Simulation summary

In₂W₂O₇ (space group P-1) by an independent-particle absorption spectrum (r2SCAN, shifted to HSE06's gap) -> birefringence at 589 nm 0.722, refractive index at 589 nm 2.79, calculated height of the onset of absorption above the band gap 0.11 eV
RbNbMoO₆ (space group C2), non-spin-polarized by r²SCAN -> formation energy -2.5 eV per atom
Th2PoTe (space group Fm-3m) by phonons alone in r2SCAN, at 300 K -> mean free path of electrons at 300 K in r2SCAN 26.5 nm
Rb2SnBr2Cl2 (space group I4/mmm) by r2SCAN+rVV10 (remark: without LO-TO splitting) -> highest zone-center phonon 132 cm⁻¹